When Si_Ti in an amorphous-HfO₂ stack with TiN(001) electrodes on both sides (outermost electrode layer at interface 1, site coordinated by 5 N + 1 O, 8.6×10¹³ cm⁻²) is calculated with LAK (remark: one site in one model; not checked against measurements), the formation energy at the electrode Fermi level, referenced to Si and hcp Ti is 3.93 eV.